Relaxed structures from a DFT study of these cases:
- bulk wurtzite Ga0.67Sc0.33N; ordered alloy with zigzag chains of the rarer cation, stress-free
- bulk fcc Ag; stress-free
- a shorted capacitor of wurtzite Ga0.67Sc0.33N (0001) between Ag(111) electrodes; 8 cation planes thick, ordered alloy with zigzag chains of the rarer cation, fcc Ag strained to fit the film, abrupt single-domain model

They can include metastable forms, forms that only their symmetry keeps from distorting, and reference structures, such as a clean host or a free molecule. Many lattices were held, and may come from another functional. Learned potentials proposed many of the starting structures, and made any amorphous part.

A periodic stack of film and electrode (20 Ag, 16 Ga, 24 N and 8 Sc atoms), relaxed in r2SCAN+rVV10 with its third lattice vector free:
68
Lattice="5.7246 0 0 -2.8623 4.9581 0 1.3742 -1.6013 32.7654" pbc="T T T"
N 2.99 1.722 1.924
N 0.125 3.139 1.909
N 5.68 -0.048 2.101
Sc 2.02 -0.049 2.459
Ga -0.912 1.646 2.567
Ga 1.945 3.217 2.563
N 4.743 1.714 4.515
N 1.878 3.147 4.512
N 2.05 -0.05 4.609
Sc 5.725 -0.049 5.036
Ga 2.909 1.63 5.132
Ga 0.048 3.23 5.137
N 2.973 1.704 7.087
N 0.111 3.161 7.09
N 5.685 -0.047 7.185
Sc 1.997 -0.046 7.653
Ga 4.811 1.631 7.7
Ga 1.952 3.233 7.701
N 4.742 1.703 9.658
N 1.882 3.165 9.658
N 2.025 -0.045 9.799
Sc 5.708 -0.044 10.249
Ga 2.907 1.644 10.281
Ga 0.046 3.224 10.278
N 2.977 1.715 12.232
N 0.115 3.156 12.23
N 5.681 -0.043 12.401
Sc 2.016 -0.044 12.795
Ga 4.803 1.655 12.87
Ga 1.939 3.218 12.869
N 4.728 1.731 14.822
N 1.865 3.144 14.821
N 2.05 -0.041 14.932
Sc 5.709 -0.042 15.311
Ga 2.903 1.642 15.458
Ga 0.041 3.235 15.46
N 5.664 -0.04 17.423
N 2.956 1.704 17.427
N 0.093 3.174 17.427
Sc 1.947 -0.04 17.975
Ga 4.815 1.614 18.086
Ga 1.952 3.264 18.085
Ag 4.985 -0.051 20.404
Ag 0.673 2.425 20.459
Ag 3.53 2.432 20.46
Ag 2.134 -0.054 20.744
Ag 4.986 1.564 22.865
Ag 3.589 -0.923 22.958
Ag 6.41 -0.929 22.956
Ag 2.12 1.584 22.982
Ag 0.705 0.696 25.299
Ag 3.581 0.71 25.282
Ag -0.715 3.173 25.279
Ag 2.135 3.18 25.327
Ag 2.167 -0.126 27.659
Ag 4.973 -0.117 27.679
Ag 0.714 2.328 27.712
Ag 3.595 2.386 27.668
Ag 6.402 -0.823 29.96
Ag 2.242 1.546 29.98
Ag 3.523 -1.04 30.088
Ag 4.979 1.544 30.093
N 6.112 0.09 32.055
N 3.267 1.569 32.068
N 0.522 3.312 32.349
Ga 4.281 0.039 32.732
Ga 1.416 1.618 32.71
Sc 4.208 3.309 32.725
